First-principles data

Hf2RuPdP2 [P-4m2] by r²SCAN → electron effective mass 0.53 m₀
Ir2BiAsS2 [P21] by GGA-PBEsol → V/N 17.7 A^3/atom
tetragonal Ir6MnRu [#123] by PET-OMat-S (machine-learned potential) → formation energy -0.11 eV/atom
PbRhO3 [P63/mmc] by r²SCAN (remark: doubtful: two programs disagree under PBEsol) → formation energy -0.92 eV/atom
cristobalite-type PNO [#24] by GGA-PBEsol → transverse sound velocity vt of the polycrystalline aggregate 4.434 km s⁻¹, θD^el 620.8 K
cubic LiNiMg2 [#225] by SCAN → calculated VBM–CBM gap 0.00 eV
rhombohedral In2CdSiO6 [#146] by GGA-PBEsol → V/N 11.2 A^3/atom
hexagonal Pd6ZnTa [#187] by GGA-PBEsol → density of states within about 0.2 eV of the Fermi energy 0.276 states/eV per atom
Hf2TaVS8 [P3m1], on the lattice of Hf2TaZrS8 by r²SCAN → degree of spin polarisation around EF 49.17 %, max. atomic spin moment ms 1.355 Bohr magnetons
orthorhombic Nb6TiC2N5 [#44] by r²SCAN → ρ 7.728 g/cm3, average distance from each atom to its closest neighbor 2.182 Å, lattice parameter a 3.119 Å, cell length b 4.399 Å, c-axis length 21.91 Å, avg. NN distance at the Ti site (6 neighbors) 2.168 Å
monoclinic AgCo6 [#12] by SOGGA11 (remark: doubtful: it includes the strain energy of another functional's geometry) → formation energy 0.18 eV/atom
orthorhombic NiRuHfSi2 [#66] by r²SCAN → formation energy -0.76 eV/atom